DFT results

Crystal	Case	Theory	Remark	Result
abstraction reaction Al(C2H5)3 + H → Al(C2H4)(C2H5)2 + H2 in the gas phase	-	transition-state theory with Eckart tunneling on ωB97M-V//ωB97X-D3(BJ)	-	log10 of the reaction probability per collision (100 °C, high-pressure limit) -4.1; log10 of the reaction probability per collision (200 °C, high-pressure limit) -3.8; log10 of the reaction probability per collision (300 °C, high-pressure limit) -3.6; log10 of the reaction probability per collision (400 °C, high-pressure limit) -3.4
wet-chemical scission of the organosilicate low-k model compound Si(CH3)2(OH)–OSi(OH)3 at its Si–O bond by HF combined with HCl in aqueous medium	3 further explicit waters, etchant at 1 mol/L, its parts already together, associative path	r²SCAN-D4/SMD//B3LYP-D4	this method missed its lab check; the change with temperature is unreliable	log10 of the Eyring rate per bond in s⁻¹ (80 °C, 1 mol/L of preassociated etchant) 3.7